{"compound": "hexagonal La12Ni23Rh36Ga", "space_group": "P-6m2", "method": "r²SCAN", "net magnetic moment μ [μ_B/atom]": 0.00}